DFT results

Compound & Theory & Remark & Thermodynamic threshold (T = 0 K) [eV] \\
\hline
reaction HCOCl(g) + e⁻ → CHCl⁻(g) + O(g) & CCSD(T)//ωB97X-D3(BJ) & not checked against measurements & 6.47 \\
the gas-phase dissociative electron attachment e⁻ + AlF3(OMe2) → AlF2(OMe2) + F⁻ & B2GP-PLYP-D3(BJ)//ωB97X-D3(BJ) & not checked against measurements & 3.75 \\
gas-phase dissociative ionization e⁻ + AlMe(OiPr) → Al(OiPr)⁺ + CH3 + 2 e⁻ & PBE0-D3(BJ)//ωB97X-D3(BJ) & not checked against measurements & 9.94 \\
the gas-phase ion-pair formation e⁻ + HfCl3(SMe) → HfCl3⁺ + SMe⁻ + e⁻ & r2SCAN-D4//ωB97X-D3(BJ) & not checked against measurements & 9.89 \\